At the r2SCAN meta-GGA level, YCu2Se3 in C2/m, monoclinic shows a mean interband ε″ (800–2500 nm) of 5.9.